Computed values

| compound | method | shortest adsorbate-to-substrate C–Mo bond distance [angstrom] | longest carbon-carbon bond length in the adsorbate [angstrom] |
|---|---|---|---|
| cyclic adsorbate cyclo[CH2CH2CHCHCH] on a Mo(321) slab | rev-vdW-DF2 | 2.21 | 1.56 |